DFT results

According to r²SCAN+U with independent particles and r²SCAN+U's gap, at long wavelengths, FeMnO3 in Ibca (gap: own, wavelength: 614, thickness: 200) has an index of refraction n(λ → ∞) at the independent-particle level of 2.51 and a long-wavelength birefringence in the independent-particle approximation of 0.047.